According to HSE06, a germanium vacancy close to the Ge(001)/GeO<sub>2</sub> interface (Ge side of interface 1, 7.9 Å in, site bound to 4 Ge) (remark: one site in one model; this method missed its lab check) has an isotropic Ge-73 hyperfine coupling of the atom with the most spin (charge state -3) of -162.0 MHz. At the HSE06 level, interstitial H at the interface between SiO<sub>2</sub> and Si<sub>0.5</sub>Ge<sub>0.5</sub>(001) strained to the Si lattice (0.6 Å from interface 1 in a-SiO<sub>2</sub>, bonded to 2 Si for q = +1 and to 1 Si for q = -1) (remark: one site in one model; its rebonding leaves an atom further out short of a bond; this method missed its lab check) shows an isotropic Ge-73 hyperfine coupling of the atom with the most spin (charge state 0) of -99.7 MHz.